DFT results

compound & symmetry & system & method & lattice thermal conductivity κ$_L$ in the a direction [W/m·K] & κ$_L$ along b [W/m·K] & κ$_L$,c [W/m·K] \\
\hline
Sr$_3$AlSb$_3$ & Cmce & calculated at 600 K & r2SCAN+rVV10 & 0.76 & 0.77 & 0.93 \\